DFT results

compound  space group  case  method  remark  result
V_O defect in amorphous InGaZnO4  -  mean over 5 sites with 2 In + 1 Ga + 1 Zn around the O site, Fermi level at the conduction band minimum, against ½O2  HSE06 hybrid DFT  a learned potential made the glass; not checked against measurements; some of its traps are shallow in r2SCAN, and may ionise in a larger cell  formation energy (charge 0) 3.34 eV
amorphous Si3N4, surface groups: 4.3 NH2/nm² + 4.3 NH/nm²  -  methanethiol adsorbed, surface cell area 1.16 nm²  r²SCAN+rVV10  one patch of a glass that a learned potential made; the slab has a lower form  shortest distance from the molecule's H to the surface's N 1.98 Å; shortest distance from the molecule's S to the surface's H 2.46 Å; net Bader charge of the adsorbed molecule -0.04 e
adsorbed HI on Si-terminated TaSi2(10-12) carrying 6.5 pre-adsorbed I per nm²  -  supercell area of 1.53 nm²  rev-vdW-DF2  the surface itself rearranges; an adsorbed state may be short-lived; the search may have missed a lower arrangement of the layer  net Bader charge on the adsorbate -0.01 e; work function change on adsorption -0.08 eV; highest harmonic wavenumber of the adsorbate 2174 cm-1
monoclinic HfO2  P21/c  Au on Hf's site, charge +2, spin 1/2, about C1 symmetry, nucleus: O with 1 Au at 2.07 Å and 3 Hf at 2.23 to 2.54 Å, 2.55 Å from the atom with the most spin  HSE06 hybrid DFT  -  principal ¹⁷O hyperfine value (smallest in size) -1.71 MHz; principal ¹⁷O hyperfine value (middle in size) -2.80 MHz; principal ¹⁷O hyperfine value (largest in size) -30.7 MHz; core-polarization part of the isotropic ¹⁷O hyperfine coupling 8.19 MHz
*CH3C(CH2)N → *CH3C(CH)N + *H over Mo(321)  -  -  RPBE//rev-vdW-DF2  not checked against measurements  reaction energy (each species adsorbed separately) -0.68 eV
α-cristobalite SiO2(101) with 4.9 single silanols per nm²  -  N atom (in C16H41HfN4; bonded to 2 C and Hf; N-C 1.46 Å, N-Hf 2.11 Å) of reacted Hf(NEt2)4 (turned into C16H41HfN4 (with H from the slab, on O)), coverage 0.61 per nm²  r²SCAN ΔSCF on r²SCAN+rVV10 geometries  its lab check passed, but had no case like this; other products may be lower  core-level N 1s binding energy (from the vacuum level of the adsorbate-free surface, calibrated to one measured line) 402.02 eV
otherwise adsorbate-free Si(001)(2×1)  -  band of the Si-H stretch of SiH bonded to three Si (one mode per cell) at the reacting site before the step Cl* + H* → HCl(g) (at the two atoms of one dimer (Si-Cl and Si-H)), 2.4 nm² surface cell  DFT (PBEsol)  not checked against measurements  infrared intensity (per cell, field normal to the surface) 9.3 km/mol
reaction Ru(cymene)(tmm)(g) + 7 N2H4(g) → Ru(s) + 14 HCN(g) + 17 H2(g)  -  cymene: p-cymene, tmm: trimethylenemethane  rev-vdW-DF2  this method missed its lab check, putting depositions too far uphill  electronic reaction energy 17.30 eV; reaction free energy with each gas at 1 bar (200 °C) -2.73 eV; reaction free energy with each gas at 1 bar (300 °C) -5.94 eV; reaction free energy with each gas at 1 bar (400 °C) -9.20 eV
pentatitanium trisilicide (Ti5Si3)  P63/mcm  Ti_Si antisite paired with an Si interstitial, lowest-energy structure identified  r²SCAN + dilute-defect thermodynamics  not checked against measurements; uses lower magnetic states in which it wasn't relaxed  effective (Arrhenius) formation energy at 300 °C (stoichiometric crystal) 2.74 eV; effective (Arrhenius) formation energy at 300 °C (0.2 at.% excess Si) 3.71 eV; effective (Arrhenius) formation energy at 300 °C (0.2 at.% excess Ti) 2.14 eV
S on the Ni site at the (110) twin boundary in MnP-type NiSi  -  number of solute atoms per unit GB area = 2.94 nm⁻²  r2SCAN meta-GGA  -  shortest S-Si distance 2.26 Å; shortest S-Ni distance 2.26 Å; Bader charge of the S solute -1.40 e; expansion normal to the boundary, relative to the clean one 0.16 Å
YPtSi  Pnma  structure optimized with r2SCAN, axes chosen so that c > a > b  r²SCAN + Boltzmann transport with a constant mean free path  not checked against measurements  transverse orbital magnetoresistance Δρ/ρ (averaged over three axes, with field times mean free path at 100 T nm) 2.4 %; transverse orbital magnetoresistance Δρ/ρ (averaged over three axes, with field times mean free path at 1000 T nm) 53 %; longitudinal orbital magnetoresistance Δρ/ρ (averaged over three axes, with field times mean free path at 100 T nm) 1.5 %; longitudinal orbital magnetoresistance Δρ/ρ (averaged over three axes, with field times mean free path at 1000 T nm) 25 %
the reaction SiCl2I* → SiCl2* + I* on Si-terminated hexagonal MoSi2(10-11)  -  -  RPBE//rev-vdW-DF2  not checked against measurements; the surface itself rearranges  reaction energy (each species adsorbed separately) -0.79 eV
CH3NC* → CH2NC* + H* on Al/Co-terminated CoAl(110)  -  -  harmonic transition-state theory on r²SCAN+rVV10//rev-vdW-DF2  the same calculation in rev-vdW-DF2 missed its lab check on barriers; the slab's lower magnetic state isn't used  log10 of the forward rate constant in s⁻¹ (200 °C) 1.3; log10 of the forward rate constant in s⁻¹ (300 °C) 3.1; log10 of the forward rate constant in s⁻¹ (400 °C) 4.5; log10 of the backward rate constant in s⁻¹ (300 °C, per site at unit coverages) 3.7
the gas-phase ligand exchange TaCl5 + Si2H6 → TaHCl4 + SiH3SiH2Cl  -  -  ωB97M-V//ωB97X-D3(BJ)  not checked against measurements  reaction enthalpy at 298 K 30.5 kJ/mol; Gibbs energy of reaction at 100 °C and 1 bar 19.3 kJ/mol; Gibbs energy of reaction at 200 °C and 1 bar 16.3 kJ/mol; Gibbs energy of reaction at 300 °C and 1 bar 13.4 kJ/mol; Gibbs energy of reaction at 400 °C and 1 bar 10.5 kJ/mol
vanadium disilicide (VSi2)  P6222  off-center substitutional H at the Si site  RPBE + defect scattering theory  not checked against measurements; only the initial slope, as a whole at.% may add far less; another form has nearly the same energy  residual resistivity in the dilute limit (averaged over directions) 37.8 μΩ cm per at.%
non-crystalline Al2O3 with 7.2 surface OH groups per square nanometer  -  reaction O-H* + GeH4 → O-GeH3* + H2, 1.11 nm² periodic slab, gas held at 10 Pa  transition-state theory on HSE06-D3(BJ)//r²SCAN+rVV10  r2SCAN+rVV10 missed its lab check on sticking probabilities; a higher saddle may lie on the way; a lower path may exist; includes a surface proton's move; one patch of a glass that a learned potential made; other bonds change too; the slab has a lower form  log10 of the net rate per site in s⁻¹, ignoring competing reactions (150 °C) -13.8; log10 of the net rate per site in s⁻¹, ignoring competing reactions (250 °C) -11.1; log10 of the net rate per site in s⁻¹, ignoring competing reactions (350 °C) -9.2; log10 of the net rate per site in s⁻¹, ignoring competing reactions (450 °C) -7.8